Computed values

| formula | system | theory | remark | reactive adsorption energy E_ads vs. gas-phase adsorbate (more negative = stronger binding) [eV] |
|---|---|---|---|---|
| XeF2 adsorbed on Si(100)-(2×1), with one OH and one H on each dimer, and every OH on the same side of the row | coverage 0.85 per nm², reacted: split into Xe (unbound) and 2 × F (on Si), 2 Xe-F bonds opened | ωB97M-V//r²SCAN+rVV10 | not checked against measurements; other products may be lower | -7.65 |
| atomic N adsorbed on amorphous SiO2 with 4.1 Si-CH3 per nm² | coverage 0.69 per nm², reacted: CH3N (with CH3 from the surface, on Si) | RPBE-D3//r²SCAN+rVV10 | not checked against measurements; one small patch, and a learned potential made the glass; other products may be lower | -3.64 |